DFT results

Crystal; Symmetry; Case; Theory; Remark; Result
Ag4SbSn; P4/mmm, #123; (101) surface plane, 13.6 Å thick film; HSE06; -; computed band gap 0.00 eV
Ag4Bi2Sb2Se7Te; P1, #1; middle impurity pair; TPSSh; doubtful: it includes the strain energy of another functional's geometry; interaction energy of the pair (negative for attraction) 0.016 eV
AgGePd2Si2Y3; Amm2, #38; -; PBEsol+DMFT; -; "largest lasting moment of a d shell in the paramagnet 0.035 μB; largest instantaneous moment of a d shell 0.768 μB; mass enhancement of the quasiparticles 1.012"
GeSSeSn; P2_1/m, #11; sheet, 2-layer slab; rev-vdW-DF2; -; electron affinity 4.04 eV
C5HfTa3W; I4mm, #107; -; PBEsol; -; volume 11.0 Å³ per atom
sodium peroxide; P6_3/mmc, #194; point defect N_O, 1/16 substitution; r2SCAN+D3(BJ); -; "net spin moment of the cell 1 μB; largest spin moment on one atom 0.427 μB"
HfW2O8; P-3m1; Mo substituting for W, 1 in 6; DD-r2SCANH; -; "computed widest gap near the Fermi level 6.617 eV; computed gap between filled and empty levels 6.617 eV"
AlGaSe3; C2/m, #12; sheet, thickness 1 layer; r2SCAN+D3(BJ); -; "mean distance to the nearest neighbour 2.398 Å; height between the outermost atoms 8.680 Å; lattice constant a 3.669 Å; lattice constant b 12.77 Å"